Computed values

Formula, System, Method, Remark, Result
(101̄0) surface of GaN with one OH group bonded to each outermost gallium and one hydrogen atom to each outermost nitrogen, "band of the N-H stretch of weakly hydrogen-bonded NH bonded to three Ga (6 modes per cell), A_cell = 1.0 nm²", rev-vdW-DF2, not checked against measurements, "infrared intensity (per cell, field normal to the surface) 75 km/mol"
gas-phase reaction HfCl4 + SiH3OH → Hf(OSiH3)Cl3 + HCl, "second reactant: a molecular model of a lone silanol, in its smallest model; surface modeled: silica", transition-state theory with Eckart tunneling on ωB97M-V//ωB97X-D3(BJ), not checked against measurements, "log10 of the rate constant in cm³ molecule⁻¹ s⁻¹ (100 °C, high-pressure limit) -13.7; log10 of the rate constant in cm³ molecule⁻¹ s⁻¹ (200 °C, high-pressure limit) -13.8; log10 of the rate constant in cm³ molecule⁻¹ s⁻¹ (300 °C, high-pressure limit) -13.8; log10 of the rate constant in cm³ molecule⁻¹ s⁻¹ (400 °C, high-pressure limit) -13.9"
β-Si₃N₄ (0001) facet functionalized with NH₂ at 6.0/nm² and NH at 6.0/nm², "W atom (in Cl4W; bonded to 4 Cl, and to N of the surface) of the adsorbed product of the step N-H* + WCl5 → N-WCl4* + HCl, at a coverage of 0.67/nm²", r2SCAN on r2SCAN+rVV10 geometries, the product may have lower forms, "Bader charge of W (ground state) 2.21 e; Bader charge of W (with the core hole, counting its charge) 1.99 e; local spin moment of W (ground state) 0.84 μB; local spin moment of W (with the core hole) 0.75 μB; adsorbate's gain of Bader electrons with the core hole (which overstates the charge transfer) 0.50"
monolayer GeS in the SnS structure, "-4% in-plane biaxial strain, relaxed starting from a polar phase", r²SCAN, not checked against measurements, lattice constant along the armchair axis 4.502 Å; lattice constant along the zigzag axis 3.394 Å; thickness between its outer atomic planes 2.65 Å; polar displacement of the metals along the armchair axis 0.628 Å; 2D stress along the armchair axis (positive if tensile) -1.84 N/m; 2D stress along the zigzag axis (positive if tensile) -3.50 N/m